DFT results

| Crystal | System | Method | Remark | Migration volume (positive if pressure raises the barrier) [Å³] | Slope of the migration barrier with tensile biaxial strain in the (001) plane (minimum over orientations) [meV/%] | Slope of the migration barrier with tensile biaxial strain in the (001) plane (maximum over orientations) [meV/%] | Slope of the migration barrier with tensile strain under uniaxial stress along [110] (minimum over orientations) [meV/%] | Slope of the migration barrier with tensile strain under uniaxial stress along [110] (maximum over orientations) [meV/%] |
|---|---|---|---|---|---|---|---|---|
| diamond-cubic Ge | H diffusing interstitially, path: the lowest for long-range travel, charge +1 | HSE | the same calculation in r2SCAN missed its lab check | -5.2 | 21 | 36 | 3 | 18 |